DFT results

[r2SCAN] tetragonal Ba₂Ag₅Ge₃ in #115: Drude plasma frequency = 3.58 eV, root-mean-square Fermi velocity = 5.79 ×10⁵ m/s, ρ0λ product = 24.3 ×10⁻¹⁶ Ω m², ħω_p,min = 1.61 eV, highest plasma frequency ωp in any direction = 4.23 eV, product of bulk resistivity and mean free path (ρ0λ) along the optimal axis = 17.8 ×10⁻¹⁶ Ω m²